Computed values

At the PBE level, Co1 Mo1 O6 Sr2 in Fm-3m (2 GPa) shows a magnetic moment of 0.30 μB/atom.
At the LDA level, Mn3 Sn2 V3 in Amm2 (-0.8% equibiaxial strain in (001)) (remark: doubtful) shows a magnetic moment of 0.39 μB/atom.
At the PBE level, As1 Ba1 Ni2 P1 in P4mm (AFM stacking of FM (110) layers) shows a magnetic moment of 0.00 μB/atom.
According to PBE+U, Ca1 O4 Sr1 V1 in I4mm has a magnetic moment of 0.14 μB/atom.